crystal  symmetry  case  theory  remark  result  experiment
La2O3  Pnma  -  r2SCAN+D3(BJ)-ATM  -  mean high-frequency relative permittivity 4.702; long-wavelength refractive index n_∞ averaged over polarisation directions 2.168  La2O3 (P-3m1): electronic permittivity 4 (refractive index squared), refractive index 1.89 (at 2000 nm)
MgZn4Se3Te2  R3m  -  DFT-HSE06  -  cell volume per atom 26.2 Å³ per atom  -
Zn3CdO2S2  C2  +3% biaxial strain in the (001) plane  DFT-PBEsol  without LO-TO splitting  highest optical phonon frequency at Γ 439 cm⁻¹  -
ZnIn2S2Se2  P1  at 6 GPa  PET-OMat-S+D3(BJ) (machine-learned potential)  without LO-TO splitting  highest optical phonon frequency at Γ 342 cm⁻¹  -
LuLi2GaS4  I-4  -  DFT-PBEsol  -  cell volume per atom 21.8 Å³ per atom  -
YSi2NbO8  I-4  -  DFT-PBEsol  -  static dielectric constant 18.0  -
BaCa2MgO  P4/mmm  -  DFT (LDA)  without LO-TO splitting  highest optical phonon frequency at Γ 239 cm⁻¹  -
Sn7Se5Te2  R-3m  on the lattice of Pb7Se5Te2  DFT-HSE06  doubtful: the gap is so narrow that the bands may be crossed or inverted  calculated minimum direct band gap 0.159 eV  -